DFT results

DFT-r2SCAN predicts that La2YCo (Pnma) has an average Bader volume of La of 31.2 Å^3, an average Bader volume of Y of 25.1 Å^3 and an average Bader volume of Co of 28.3 Å^3.

DFT-r2SCAN predicts that AgInGeS4 (I-4) has an average Bader volume of Ag of 22.1 Å^3, an average Bader volume of In of 18.6 Å^3, an average Bader volume of Ge of 13.1 Å^3 and an average Bader volume of S of 27.7 Å^3.

r2SCAN+U gives Ba3FeO5 (Fmmm) an average Bader volume of Ba of 23.2 Å^3, an average Bader volume of Fe of 8.9 Å^3 and an average Bader volume of O of 15.4 Å^3.

DFT-r2SCAN predicts that BaCa3Pd (Pm-3m) has an average Bader volume of Ba of 45.9 Å^3, an average Bader volume of Ca of 24.0 Å^3 and an average Bader volume of Pd of 77.5 Å^3.

DFT-r2SCAN predicts that Mg2NbN3 (Cmc21) has an average Bader volume of Mg of 5.3 Å^3, an average Bader volume of Nb of 11.6 Å^3 and an average Bader volume of N of 18.9 Å^3.

r2SCAN+rVV10 gives SrAl (R-3m) an average Bader volume of Sr of 39.1 Å^3 and an average Bader volume of Al of 34.4 Å^3.

r2SCAN+rVV10 predicts that C4H12N6 (P2_1/c) has an average Bader volume of C of 6.7 Å^3, an average Bader volume of H of 5.4 Å^3 and an average Bader volume of N of 11.9 Å^3.

DFT-r2SCAN predicts that YPt2Zn (Pnma) has an average Bader volume of Y of 14.4 Å^3, an average Bader volume of Pt of 22.8 Å^3 and an average Bader volume of Zn of 11.8 Å^3.

r2SCAN+rVV10 predicts that GeMoTe6 (C2/m) has an average Bader volume of Ge of 18.1 Å^3, an average Bader volume of Mo of 15.9 Å^3 and an average Bader volume of Te of 32.8 Å^3.

DFT-r2SCAN predicts that Fe2Co (P21/m) has an average Bader volume of Fe of 11.4 Å^3 and an average Bader volume of Co of 11.6 Å^3.

r2SCAN+rVV10 gives C15H14N2O6 (P-1) an average Bader volume of C of 8.2 Å^3, an average Bader volume of H of 5.4 Å^3, an average Bader volume of O of 16.7 Å^3 and an average Bader volume of N of 9.4 Å^3.

DFT-r2SCAN predicts that La12Co6Cu (Im-3) has an average Bader volume of La of 28.4 Å^3, an average Bader volume of Co of 22.0 Å^3 and an average Bader volume of Cu of 37.2 Å^3.

DFT-r2SCAN gives Fe2TaGe (Fm-3m) an average Bader volume of Fe of 11.9 Å^3, an average Bader volume of Ta of 13.5 Å^3 and an average Bader volume of Ge of 14.7 Å^3.

DFT-r2SCAN predicts that Ca2MgPt7P3 (I-4m2) has an average Bader volume of Ca of 12.2 Å^3, an average Bader volume of Mg of 5.2 Å^3, an average Bader volume of Pt of 20.7 Å^3 and an average Bader volume of P of 14.7 Å^3.

r2SCAN+rVV10 predicts that Ho6CoBi2 (P-62m) has an average Bader volume of Ho of 21.4 Å^3, an average Bader volume of Co of 31.1 Å^3 and an average Bader volume of Bi of 40.5 Å^3.

DFT-r2SCAN gives CdZnSi2As4 (I-4) an average Bader volume of Cd of 22.0 Å^3, an average Bader volume of Zn of 16.1 Å^3, an average Bader volume of Si of 13.7 Å^3 and an average Bader volume of As of 29.0 Å^3.

r2SCAN+U gives SrCoF6 (C2/m) an average Bader volume of Sr of 16.1 Å^3, an average Bader volume of Co of 6.1 Å^3 and an average Bader volume of F of 12.5 Å^3.

DFT-r2SCAN predicts that Y3Ge (P4_2/n) has an average Bader volume of Y of 24.5 Å^3 and an average Bader volume of Ge of 37.3 Å^3.

r2SCAN+rVV10 gives C26H36B10O8 (P-1) an average Bader volume of C of 8.8 Å^3, an average Bader volume of H of 7.7 Å^3, an average Bader volume of B of 5.6 Å^3 and an average Bader volume of O of 15.5 Å^3.

DFT-r2SCAN gives ZrNb2B6 (P6/mmm) an average Bader volume of Zr of 11.1 Å^3, an average Bader volume of Nb of 11.8 Å^3 and an average Bader volume of B of 8.5 Å^3.

DFT-r2SCAN predicts that Rb4B9S9 (P-1) has an average Bader volume of Rb of 29.8 Å^3, an average Bader volume of B of 5.6 Å^3 and an average Bader volume of S of 34.7 Å^3.

DFT-r2SCAN gives Ba3Au3Zn2 (Cmcm) an average Bader volume of Ba of 29.4 Å^3, an average Bader volume of Au of 34.8 Å^3 and an average Bader volume of Zn of 22.0 Å^3.

DFT-r2SCAN gives Sc2Mg2Cu2AgZn (P-4m2) an average Bader volume of Sc of 11.8 Å^3, an average Bader volume of Mg of 6.1 Å^3, an average Bader volume of Cu of 24.0 Å^3, an average Bader volume of Ag of 27.8 Å^3 and an average Bader volume of Zn of 25.2 Å^3.

r2SCAN+U predicts that BiCrO3 (bismuth chromite) (R3c) has an average Bader volume of Bi of 17.1 Å^3, an average Bader volume of Cr of 7.6 Å^3 and an average Bader volume of O of 11.7 Å^3.